First-principles data

Q: What does transition-state theory on optB88-vdW//r2SCAN+rVV10 give for the reaction O-H* + GaCl3 → O-GaCl2* + HCl on a-Al2O3 with a surface OH coverage of 7.2 per nm² (1.11 nm² cell, gas at 10 Pa) (remark: r2SCAN+rVV10 missed its lab check on sticking probabilities; includes a surface proton's move; one patch of a glass that a learned potential made; other bonds change too; the saddle covers only part of the step; the slab has a lower form; with estimated vibrations)?
A: The Arrhenius activation energy of the reaction from the adsorbed state at 250 °C is 1.25 eV and the log10 k_fwd (k_fwd in s⁻¹, adsorbed reactant) at 250 °C is -0.2.